With HSE06, we obtain for P on N's site in beta-Si3N4 (P63/m) (charge +1, spin 1/2, on the N site with 3 Si at a mean 1.73 Å, about C3h symmetry) (remark: this charge is never the stable one) a spin population summed over all N atoms of 0.33 electrons, a spin population summed over all P atoms of 0.64 electrons and a spin population summed over all Si atoms of 0.04 electrons.

Calculations on a vacancy of O next to a vacancy of O in Si2N2O (Cmc21) (charge +1, spin 1/2, about Cs symmetry) with HSE06 (remark: this charge is never the stable one) yield a spin population summed over all N atoms of 0.35 electrons, a spin population summed over all O atoms of 0.02 electrons and a spin population summed over all Si atoms of 0.63 electrons.